Calculated properties

| compound | symmetry | method | remark | ΔH_f [eV atom⁻¹] |
|---|---|---|---|---|
| RhCu2Al3 | P4/mmm | PET-OMat-S (machine-learned potential) | - | -0.50 |
| hexagonal CuYGe | No. 186 | DFT-PBEsol | - | -0.74 |
| In3BN2P2 | Pm | optB86b-vdW | doubtful: it includes the strain energy of another functional's geometry | -0.04 |
| cubic MgHfNiZn | No. 216 | DFT (LDA) | - | -0.28 |